Crystal, Space group, Functional, Result
AgCoCl₃, #36, rev-vdW-DF2, maximum atom-resolved spin moment 2.401 μB
A15 V₃Pb, -, PBEsol+DMFT, long-time d-shell moment in the paramagnet (maximum over sites) 0.438 μB; max. d-shell μ_inst 1.986 μB; ratio of the quasiparticle effective mass to the band mass 1.483
C₁₀H₅ClSe₃, #2, r²SCAN+D3(BJ), orientationally averaged effective hole mass (harmonic average) 2.053 m0
Mo2NiAs, P21/m, MACE-MPA-0 (machine-learned potential), lowest q = 0 optical phonon frequency ν_opt (minus sign if imaginary) 30.54 cm-1